* ZrCr2 [No. 63], (011) surface plane: r2SCAN meta-GGA E_surf 1.99 J/m^2
* SiI2Br [Pnma], (100) surface: r2SCAN+rVV10 E_surf 0.11 J/m^2
* Mn5Ir [No. 65], (001) surface plane: r2SCAN meta-GGA E_surf 2.06 J/m^2
* BaGa2GeSe6 [P1], (110) surface: r2SCAN meta-GGA E_surf 0.39 J/m^2
* FeBe3 [Pm-3m], (221) surface: r2SCAN meta-GGA E_surf 2.87 J/m^2
* HfTa3Ga2 [No. 42], (100) surface plane: r2SCAN meta-GGA E_surf 2.62 J/m^2
* Co3Si [P63/mmc], (20-21) surface, no spin: DFT (PBEsol) E_surf 2.77 J/m^2
* Ca2Pd3Cu [No. 166], (12-32) surface plane: r2SCAN meta-GGA E_surf 1.22 J/m^2
* BaSnF6 [R-3], (14-50) surface: r2SCAN+rVV10 E_surf 0.49 J/m^2
* Ca5P3H [P63/mcm], (0001) surface: r2SCAN+rVV10 E_surf 0.84 J/m^2
* NaSrBr3 [No. 148], (01-15) surface plane: r2SCAN+rVV10 E_surf 0.27 J/m^2
* germanium disulphide [No. 72], (010) surface plane: r2SCAN+rVV10 E_surf 0.13 J/m^2
* γ′-TiCo3, (110) surface plane: r2SCAN meta-GGA E_surf 2.69 J/m^2
* GdNi2B2 [No. 15], (31-1) surface plane: r2SCAN meta-GGA E_surf 1.94 J/m^2
* Fe2Rh5Ge [No. 55], (041) surface plane: r2SCAN meta-GGA E_surf 2.05 J/m^2
* CuMnTeO6 [No. 7], (110) surface plane: r2SCAN meta-GGA E_surf 0.91 J/m^2
* Sc3CdN [No. 221], (100) surface plane: r2SCAN meta-GGA E_surf 1.50 J/m^2
* tetragonal triiron boride [No. 82], (001) surface plane: r2SCAN meta-GGA E_surf 2.68 J/m^2
* Ti4Ni4Ge7 [I4/mmm], (110) surface, no spin: r2SCAN meta-GGA E_surf 1.54 J/m^2
* Na2S [Pnma], (100) surface: r2SCAN+rVV10 E_surf 0.48 J/m^2
* titanium trialuminide [No. 139], (001) surface plane: r2SCAN meta-GGA E_surf 1.76 J/m^2
* Zr2TcAl3 [No. 194], (20-21) surface plane: r2SCAN meta-GGA E_surf 1.96 J/m^2
* C14 TbMg2, (10-12) surface plane: r2SCAN meta-GGA E_surf 1.05 J/m^2
* Pd2S3 [Pmmn], (001) surface: r2SCAN+rVV10 E_surf 0.13 J/m^2
* calcite-type gallium orthoborate [No. 167], (01-18) surface plane: r2SCAN meta-GGA E_surf 1.15 J/m^2
* FeSb2O6 [No. 136], (110) surface plane: r2SCAN meta-GGA E_surf 0.79 J/m^2
* Mg2Ge2As3P [No. 5], (30-1) surface plane: r2SCAN meta-GGA E_surf 0.72 J/m^2
* Fe8Pt [No. 139], (112) surface plane: r2SCAN meta-GGA E_surf 2.46 J/m^2
* TeSe [P1], (100) surface: r2SCAN+rVV10 E_surf 0.25 J/m^2
* YAu2 [No. 139], (110) surface plane: r2SCAN meta-GGA E_surf 1.00 J/m^2
* Fe13Co2 [C2/m], (10-1) surface: r2SCAN meta-GGA E_surf 2.69 J/m^2
* LiCdSb [No. 216], (211) surface plane: r2SCAN meta-GGA E_surf 0.54 J/m^2